formula	case	theory	remark	result
hydroxylated wurtzite ZnO(0001) (5.6 bridging OH/nm²)	Al atom (bonded to 3 Cl, and to 2 O of the surface) of intact adsorbed AlCl3, θ = 0.92 nm⁻²	r2SCAN+rVV10	the slab has an unscreened polarization field; partly dissociated, with a bond stretched by over 18%; at best metastable, as a reacted form is lower; a bond of the surface opens	shortest bond length Al-Cl 2.12 Å; longest bond length Al-Cl 2.46 Å; bond length Al-O (to the surface) 1.80 Å; height above the adsorbate-free surface's top heavy atom 1.5 Å
AlN(0001) with 75% OH and 25% H2O on the top-layer Al sites	Al atom (bonded to 3 Cl, and to 3 O of the surface) of intact adsorbed AlCl3, θ = 1.00 nm⁻²	r2SCAN+rVV10	the slab has an unscreened polarization field; the surface is metastable, as it has a lower form; a bond of the surface opens	shortest bond length Al-Cl 2.26 Å; longest bond length Al-Cl 2.30 Å; shortest bond length Al-O (to the surface) 1.95 Å; longest bond length Al-O (to the surface) 1.98 Å; height above the adsorbate-free surface's top heavy atom 1.1 Å